crystal, space group, theory, E_f [eV atom⁻¹]
MgAg2SiSe4, I-42m, PBEsol, -0.5